Computed values

LaY2Bi2 (P4/mbm) by r²SCAN+rVV10 => DOS at the Fermi level (SOC included) 0.39 per eV per atom
C14H13BrO3 (P-1) by r²SCAN+rVV10 => hole mass m_h at 10 degrees from [1−1−1] 6.8 m₀, hole mass m_h at 24 degrees from [110] 14 m₀, hole mass m_h at 3 degrees from [1−11] 25 m₀
monoclinic Pd3NiZrHf2As4 (Pm) by r2SCAN meta-GGA => d_NN(Ni–As) 2.36 Å, d_NN(Pd–As) 2.48 Å, d_NN(Hf–As) 2.66 Å, d_NN(Zr–As) 2.77 Å
MgAu5In2 (I4/mmm) by r2SCAN meta-GGA => ħω_p 7.41 eV, Fermi velocity v_F (rms) 12.2 ×10⁵ m/s, figure of merit ρ_0λ 11.4 ×10⁻¹⁶ Ω m², lowest Drude plasma frequency 6.54 eV, max. plasma freq. 7.81 eV, ρλ product along the best axis 10.5 ×10⁻¹⁶ Ω m²